Computed values

Formula; Space group; Theory; Result
MgScY2O; #123; r2SCAN; "O quadrupolar coupling constant CQ (absolute value) 0.330 MHz; highest NQR transition frequency for O 0.099 MHz"
Al3Mn2V3; #71; r2SCAN; "Vzz(Mn) 0.93 ×10²¹ V/m²; EFG asymmetry (Mn) 0.63; Mn quadrupolar coupling constant CQ (absolute value) 7.43 MHz; highest NQR transition frequency for Mn 2.09 MHz"
Cd2BiRb3O6; #12; r2SCAN; "electron m* at 7° relative to the a axis 0.36 mₑ; effective electron mass in the b direction 0.38 mₑ; me* (7° from c*) 0.46 mₑ"
Zn6Mg6Ba; #71; r2SCAN; "hyperbolic window width 0.00 eV; absorptive part ε2 of the interband dielectric function averaged from 800 to 2500 nm 70"
CaBiTaO6; P-31c; r2SCAN; "mean net atomic charge of Ca from Bader analysis 1.68 e; mean net atomic charge of Bi from Bader analysis 2.62 e; mean net atomic charge of Ta from Bader analysis 3.01 e; mean net atomic charge of O from Bader analysis -1.22 e"
AuAg2; #12; r2SCAN; "average Bader volume of Ag 16.5 Å³; average Bader volume of Au 19.1 Å³"
Sc6Pt5Ge; P2/m; r2SCAN; "unscreened Drude plasma frequency ħω_p 4.43 eV; minimum Drude plasma frequency over polarization directions 3.71 eV; energy of the lowest-lying plasmon 13.02 eV; plasmonic FOM (−Re ε/Im ε) at 633 nm 0.60; total solar absorptance of an opaque surface 39 %; visible light transmission (VLT) through a 10 nm film 49 %"
Pb7Br2F12; P-6; r2SCAN; "electron eff. mass (ab plane) 2.4 mₑ; effective electron mass in the c direction 0.88 mₑ"
tetratin triphosphide; #166; r2SCAN; "mean net atomic charge of Sn from Bader analysis 0.73 e; mean net atomic charge of P from Bader analysis -0.97 e"
GaInTi2; #123; r2SCAN; "In quadrupolar coupling constant CQ (absolute value) 272 MHz; highest NQR transition frequency for In 45.3 MHz; Vzz(Ga) -7.50 ×10²¹ V/m²; EFG asymmetry (Ga) 0.00; Ga quadrupolar coupling constant CQ (absolute value) 31.0 MHz; highest NQR transition frequency for Ga 15.5 MHz"
Bi2Ca; #141; r2SCAN+rVV10; "distance between nearest bismuth atoms 3.18 Å; minimum Ca–Bi interatomic distance 3.33 Å"
PaTlOS2; #123; r2SCAN; "effective mass of holes in the a–b plane 0.46 mₑ; effective hole mass along the crystallographic c axis 17 mₑ"